DFT results

Within HSE06-D3(BJ)//r²SCAN+rVV10, the reaction Co(HCOO)2* → Co(HCOO)2(g) at the added Co atom (originally bonded to 4 Cl) on CoCl2(10-14) with one added CoCl2 unit (1.49 nm² cell) (remark: not checked against measurements) is found to have an energy to desorb the etch product of 1.96 eV.